Computed values

Q: What does DFT (r2SCAN) give for Mg3Pt4Ga4 (space group Immm)?
A: The nearest neighbours (Pt–Ga) is 2.49 Å and the nearest neighbours (Mg–Pt) is 2.74 Å.

Task: estimate the DFT (r2SCAN) result for NdRuSi (space group P4/nmm).
Answer: nearest neighbours (Ru–Si) 2.42 Å and nearest neighbours (Nd–Ru) 3.06 Å